At the rev-vdW-DF2//r2SCAN+rVV10 level, the removal of one surface atom as GaBr3(g) on initially clean amorphous InGaZnO₄ with 3.4 O atoms per nm² each replaced by 2 Br (1.16 nm² cell) (remark: not checked against measurements; a rebuilt layer, which a real surface needn't reach; an upper bound; one patch of a glass that a learned potential made) shows an E_removal (easiest site found, any ligands from the surface) of 2.96 eV.
At the rev-vdW-DF2//r2SCAN+rVV10 level, the removal of one surface atom as Si(g) on bare Si(111), with adatoms and rest atoms (2×2) (1.53 nm² cell) (remark: not checked against measurements; an upper bound) shows an E_removal (easiest site found, any ligands from the surface) of 5.20 eV.
At the HSE06//r2SCAN+rVV10 level, the removal of one surface atom as HfBr4(g) on initially clean amorphous HfO₂ with 2.5 O atoms per nm² each replaced by 2 Br (1.20 nm² cell) (remark: not checked against measurements; a rebuilt layer, which a real surface needn't reach; an upper bound; one patch of a glass that a learned potential made) shows an E_removal (easiest site found, any ligands from the surface) of 4.71 eV.
According to rev-vdW-DF2//r2SCAN+rVV10, the removal of one surface atom as H2O(g) on hydroxylated anatase-phase TiO₂(001), 4.7 terminal OH per nm², after adsorbing 0.8 HCl per nm² (1.28 nm² cell) (remark: not checked against measurements; a rebuilt layer, which a real surface needn't reach; an upper bound) has an E_removal (easiest site found, any ligands from the surface) of 0.78 eV.
According to rev-vdW-DF2//r2SCAN+rVV10, the removal of one surface atom as MoOCl4(g) on Mo(110) + 0.5 ML O (2×1, 3-fold hollow) + 7.2 Cl(ads) per nm² (1.12 nm² cell) (remark: not checked against measurements; a rebuilt layer, which a real surface needn't reach; an upper bound) has an E_removal (easiest site found, any ligands from the surface) of 5.06 eV.
At the RPBE//r2SCAN+rVV10 level, the removal of one surface atom as RuO2F2(g) on Ru(0001) precovered with 1/4 ML O in hcp hollow sites (2×2) after adsorption of 7.9 F atoms per nm² (1.01 nm² cell) (remark: not checked against measurements; an upper bound) shows an E_removal (easiest site found, any ligands from the surface) of 4.79 eV.
At the RPBE//r2SCAN+rVV10 level, the removal of one surface atom as H2O(g) on rearranged form of bare β-Ga2O3(010), after adsorbing 5.1 HCl per nm² (1.37 nm² cell) (remark: not checked against measurements; a rebuilt layer, which a real surface needn't reach; an upper bound) shows an E_removal (easiest site found, any ligands from the surface) of 1.23 eV.
According to r2SCAN+rVV10, the removal of one surface atom as AlO(g) on O/Al(110) with 1.1 O atoms nm⁻² adsorbed on the originally clean surface (0.90 nm² cell) (remark: not checked against measurements; an upper bound) has an E_removal (easiest site found, any ligands from the surface) of 5.51 eV.
According to HSE06//r2SCAN+rVV10, the removal of one surface atom as In(g) on initially unpassivated InP(110) with fluorine adsorbed to an areal density of 2.7 atoms/nm² (1.47 nm² cell) (remark: not checked against measurements; a rebuilt layer, which a real surface needn't reach; an upper bound) has an E_removal (easiest site found, any ligands from the surface) of 3.93 eV.
At the RPBE//r2SCAN+rVV10 level, the removal of one surface atom as GeI(g) on Ge(111):H, one H on each top Ge atom, after substituting I for 7.2 H per nm² (1.25 nm² cell) (remark: not checked against measurements; an upper bound) shows an E_removal (easiest site found, any ligands from the surface) of 1.88 eV.
According to rev-vdW-DF2//r2SCAN+rVV10, the removal of one surface atom as GeCl4(g) on Si0.5Ge0.5(100)-(2×1), with one H on each dimer atom, after replacing 3.3 H per nm² by Cl (1.23 nm² cell) (remark: not checked against measurements; an upper bound; one random arrangement of the alloy) has an E_removal (easiest site found, any ligands from the surface) of 7.50 eV.
According to r2SCAN+rVV10, the removal of one surface atom as AuBr(g) on initially bare Au(100), after adsorbing 11.9 Br per nm² (1.34 nm² cell) (remark: not checked against measurements; a rebuilt layer, which a real surface needn't reach; an upper bound) has an E_removal (easiest site found, any ligands from the surface) of 2.49 eV.